Computed values

crystal, system, theory, remark, cation layer 1–2 spacing change vs. bulk (layer 1 on the higher-E_vac side) [%], cation layer 2–3 spacing change vs. bulk (layer 1 on the higher-E_vac side) [%], cation layer 3–4 spacing change vs. bulk (layer 1 on the higher-E_vac side) [%], cation layer 4–5 spacing change vs. bulk (layer 1 on the higher-E_vac side) [%]
free-standing (-111) slab of monoclinic (P21/c) HfO2 with 5 cation layers, 1 HF adsorbed on each surface per 44 Å² cell, r2SCAN+rVV10, not checked against measurements; sensitive to the arrangement of H, 0.2, 0.4, 0.2, -0.5